Q: What does r2SCAN give for a freestanding [111]-oriented nanowire, 0.58 nm in diameter, of ScAl (#221) (wire stoichiometry Al₄Sc₄, 8 atoms in the 1D unit cell)?
A: The share of the bulk's bonds lost in the ideal cut (bonds of up to 3.51 Å) is 50 % and the share of undercoordinated atoms in the ideal cut is 100 %.

Task: estimate the PBEsol result for a free-standing 1.34 nm diameter [0001] nanowire of Co (P63/mmc) (54 atoms per repeat).
Answer: share of the bulk's bonds lost in the ideal cut (bonds of up to 2.92 Å) 17 % and share of undercoordinated atoms in the ideal cut 56 %

Q: What does r2SCAN give for a freestanding [111]-oriented nanowire, 0.57 nm in diameter, of OsAl (#221) (wire stoichiometry Al₅Os₅, 10 atoms in the 1D unit cell)?
A: The share of the bulk's bonds lost in the ideal cut (bonds of up to 3.12 Å) is 46 % and the share of undercoordinated atoms in the ideal cut is 100 %.

Task: estimate the r2SCAN result for a freestanding [110]-oriented nanowire, 1.02 nm in diameter, of TaN (tantalum nitride) (#225) (wire stoichiometry Ta₁₂N₁₂, 24 atoms in the 1D unit cell).
Answer: share of the bulk's bonds lost in the ideal cut (bonds of up to 2.64 Å) 21 % and share of undercoordinated atoms in the ideal cut 58 %